Computed values

Q: What does r2SCAN give for Lu-doped wurtzite GaN with Lu on 16.7% of cation sites (uniform switching path through layered-hexagonal, (0001) film, ε_biax = +3%, one quasirandom Ga40Lu8N48 cell) (remark: the same calculation in r2SCAN+rVV10 missed its lab check; real films switch at far lower fields)?
A: The intrinsic coercive field from the maximum slope of the switching path, forward is 27.1 MV/cm and the intrinsic coercive field from max. dE/dP along the path, backward switching is 27.2 MV/cm.

Q: What does HSE06 give for hafnium-site molybdenum (Mo_Hf) in m-HfO2 (charge -2, spin 1, about C1 symmetry, nucleus: Mo with 6 O at 2.06 to 2.36 Å, part of the defect and with the most spin) (remark: transition-metal guests' couplings missed their lab check; this charge is never the stable one; the orbital term is left out, and may be large)?
A: The isotropic ⁹⁵Mo hyperfine coupling a is 109 MHz and the axial ⁹⁵Mo hyperfine coupling b (A∥ = a + 2b) is -12.4 MHz.